When Mn4PSb3 (Pm) is calculated with PBEsol+DMFT, the largest lasting moment of a d shell in the paramagnet is 2.268 μB and the largest instantaneous moment of a d shell is 2.768 μB.

When the (10$\bar{1}$0) surface of hexagonal La$_{2}$Rh$_{3}$Zn (No. 194) (9.6 Å slab) is calculated with PBEsol, the work function is 3.0 eV.

We ran OFR2 on orthorhombic VCuAu (No. 40) and found that its theoretical band gap is 0.0 eV.

We ran LDA on tetragonal Ca$_{3}$Y (No. 129) (remark: doubtful: it includes the strain energy of another functional's geometry) and found that its formation energy is 0.1 eV per atom.

When monoclinic VPt$_{2}$S$_{4}$Te$_{2}$ (No. 12) is calculated with MACE-MPA-0 (machine-learned potential) (remark: doubtful: it includes the strain energy of another functional's geometry), the formation energy is -0.4 eV per atom.

When cubic V$_{4}$Mn$_{7}$NiGa$_{4}$ (No. 215) is calculated with SevenNet-0 (machine-learned potential), the bulk modulus is 164 GPa.

We ran optB88-vdW on a (10$\bar{1}$0)-cut slab of ScRuIn (roughly 11 angstroms thick, using the ordered phase's crystallographic axes, outermost indium atoms replaced by germanium) and found that its work function is 4.5 eV.

When orthorhombic CdAlInO$_{4}$ (No. 74) is calculated with MACE-MPA-0 (machine-learned potential), the transverse speed of sound in a polycrystal is 3.055 km/s and the elastic Debye temperature is 438.8 K.

We ran r2SCAN on rhombohedral Al$_{2}$InGa$_{3}$PAs$_{5}$ (No. 146) and found that its volume is 23 Å³ per atom.

We ran r2SCAN on a zirconium-on-tantalum substitution in trigonal K$_{3}$Ta$_{2}$BiO$_{9}$ (No. 164) (1 out of 4) and found that its lattice constant a is 5.769 Å, its lattice constant c is 7.084 Å, its mean distance from the doped site to its 6 nearest neighbours is 2.084 Å and its change in volume per atom is 2.483 %.

When the (001) surface of monoclinic AuAg$_{2}$Sn$_{4}$ (No. 12) (11.0 Å slab) is calculated with r2SCAN, the theoretical band gap is 0.0 eV.

When a gold-on-iridium substitution (site 2 of 2) in tetragonal WFeIr$_{6}$ (No. 123) (1 out of 24) is calculated with PBEsol, the lattice constant a is 5.409 Å, the lattice constant c is 3.833 Å, the mean distance from the doped site to its 12 nearest neighbours is 2.742 Å and the change in volume per atom is 0.620 %.